Simulation summary

## MgMnTeO6 (space group P42nm)
HSE06 results
theoretical direct band gap: 2.68 eV
theoretical fundamental gap including spin–orbit effects: 2.12 eV
ρ: 5.48 g/cm^3
signed distance to the hull of all other phases (positive above): 28 meV atom⁻¹

## KNaCaSiS4 (space group Cc)
HSE06 results
ΔEf: -1.44 eV/atom